First-principles data

1. CaAlSiO4(OH) (P212121): DFT (r2SCAN) B/G ratio 1.57, longitudinal wave speed c_L 8.88 km s⁻¹, transverse elastic wave velocity v_t 5.21 km s⁻¹, average speed of sound 5.77 km s⁻¹, Debye temperature 812 K, amorphous limit of the lattice thermal conductivity 2.4 W m-1 K-1
2. BaCaO6Sn2 (Pmn21, #31): DFT (r2SCAN) ΔE_f -2.4 eV/atom
3. Tl-1212 CaCu2O7Sr2Tl: DFT (r2SCAN) average QTAIM charge of Tl 1.38 e, average QTAIM charge of Sr 1.61 e, average QTAIM charge of Ca 1.58 e, average QTAIM charge of Cu 1.19 e, average QTAIM charge of O -1.22 e
4. Ga4Pd3Sr (P4/mmm, #123): DFT (r2SCAN) reflectivity at 450 nm 65 %, reflectivity at 550 nm 74 %, reflectivity at 633 nm 75 %, reflectivity at 650 nm 75 %